Simulation summary

Al(CH₃)₂* + CuI* -> Al(CH₃)₂I* + Cu* on Al/Cu-terminated θ CuAl₂ (101) by optB88-vdW//rev-vdW-DF2 (remark: this method puts whole depositions too far uphill; an adsorbate has partly split) → reaction energy with each species adsorbed separately 0.05 eV
OH adsorbed on F-precovered Rh(111) with 9.9 F atoms per nm², surface cell area 1.01 nm² by r2SCAN+rVV10//rev-vdW-DF2 (remark: the same calculation in rev-vdW-DF2 missed its lab check on clean surfaces; the slab's lower magnetic state isn't used) → formation energy relative to H₂O(g) and H₂(g) 0.01 eV, adsorption energy difference from the bare surface (positive if weaker) 0.19 eV
cubic GaSb, chromium-on-gallium substitution (Cr_Ga), most favourable atomic arrangement for each defect charge by HSE06 (remark: not checked against measurements) → minimum principal component of the elastic dipole tensor for q = 0 (positive = expansive) -1.8 eV, second-largest principal component of the elastic dipole tensor for charge state 0 (positive if the defect expands the lattice) -0.9 eV, elastic dipole tensor, max. principal value (q = 0, > 0 for expansion) 5.2 eV
baddeleyite (ZrO₂), rhodium-on-zirconium substitution (Rh_Zr), charge +2, spin 3/2, about C1 symmetry, nucleus: Zr with 7 O at 2.03 to 2.29 Å, 3.8 Å from the atom with the most spin by PBEsol on HSE06 geometries (remark: hardly checked against measurements for such a metal; a lower, rearranged state exists; the isotropic part is numerically unsure by about 3 MHz; the isotropic part lacks core polarization) → ⁹¹Zr isotropic hyperfine coupling constant 2.31 MHz